PBEsol on HSE06 geometries predicts that silicon at the hafnium position (Si_{Hf}) in orthorhombic HfO2 [No. 29] (charge +1, spin 1/2, about C1 symmetry, nucleus: O with 1 Si at 1.78 Å and 2 Hf at 2.48 to 2.72 Å, with the most spin) (remark: the electron may be partly the host's own) has an isotropic ¹⁷O HFCC of -29.4 MHz, an A_dip(¹⁷O) (A∥ = A_iso + 2A_dip) of -90.6 MHz, a quadrupolar coupling constant χ of oxygen-17 of -8.01 MHz and a spin density integrated over the atom's Voronoi cell of 0.590 electrons.
r2SCAN on HSE06 geometries gives aluminum at the silicon position paired with nitrogen at the oxygen position (Al_{Si}–N_{O}) in alpha-quartz SiO2 [No. 154] (charge 0, spin 1, about C1 symmetry, nucleus: O with 2 Si at 1.59 to 1.62 Å, 2.68 Å from the atom with the most spin) (remark: in a test radical the isotropic part was over 25% off the all-electron value) an isotropic ¹⁷O HFCC of -1.43 MHz and an A_dip(¹⁷O) (A∥ = A_iso + 2A_dip) of -3.48 MHz.